First-principles data

HISS run on phi-AgIn2, +1.5% uniaxial strain along [001] (remark: doubtful: the k-mesh, or the interpolation on it, may be too coarse) finished: strain energy per atom = 0.758 meV atom⁻¹, axial stress under uniaxial loading (tensile positive) = 0.432 GPa
DFT (PBEsol) run on Be3Zn3S4Te2 (space group P3m1, No. 156), +1.5% biaxial strain in the (0001) plane finished: strain energy per atom = 3.994 meV atom⁻¹, mean biaxial stress (tension positive) = 2.260 GPa
EAM (force field) run on Co2Pt2NiAl (space group C2/m), +3% uniaxial strain along [001] finished: strain energy per atom = 5.164 meV atom⁻¹, axial stress under uniaxial loading (tensile positive) = 4.172 GPa
SevenNet-l3i5 (machine-learned potential) run on Ti7Mn2 (space group C2/m), +0.8% biaxial strain in the (001) plane finished: strain energy per atom = 0.875 meV atom⁻¹, mean biaxial stress (tension positive) = 1.148 GPa
SevenNet-l3i5 (machine-learned potential) run on Ba2Nb5O9 (space group P4/mmm), +2.25% biaxial strain in the (100) plane finished: strain energy per atom = 14.37 meV atom⁻¹, mean biaxial stress (tension positive) = 7.018 GPa
r2SCAN meta-GGA run on ordered PbGe0.75Sn0.25 (space group Cmm2, No. 35), +1% biaxial strain in the (100) plane (remark: doubtful) finished: strain energy per atom = 1.103 meV atom⁻¹
vdW-DF-C09 run on 2H-WTe2 (space group P63/mmc), -0.75% uniaxial strain along [11-20] finished: strain energy per atom = 0.615 meV atom⁻¹, axial stress under uniaxial loading (tensile positive) = -1.003 GPa
MACE-MPA-0 (machine-learned potential) run on 8H-zinc(II) sulfide, -2.4% biaxial strain in the (11-20) plane finished: strain energy per atom = 8.884 meV atom⁻¹, mean biaxial stress (tension positive) = -2.920 GPa
DFT (PBEsol) run on CsK2AsO4 (space group I-42m), +1% uniaxial strain along [110], other dimensions held finished: strain energy per atom = 0.154 meV atom⁻¹, axial stress under uniaxial loading (tensile positive) = 0.471 GPa
Tersoff (force field) run on carborundum (space group P3m1, No. 156), +2.25% shear strain between [11-20] and [0001] finished: strain energy per atom = 2.611 meV atom⁻¹, τ = 3.588 GPa
PET-MAD-S 1.6 (machine-learned potential) run on ordered Ga0.5Al0.5Se (space group I4/mcm, No. 140), +1.5% biaxial strain in the (001) plane, other dimensions held finished: strain energy per atom = 2.130 meV atom⁻¹, mean biaxial stress (tension positive) = 0.913 GPa
DFT (PBEsol) run on Na2ZnBr4 (space group Cmmm, No. 65), +2% biaxial strain in the (001) plane finished: strain energy per atom = 1.647 meV atom⁻¹, mean biaxial stress (tension positive) = 0.578 GPa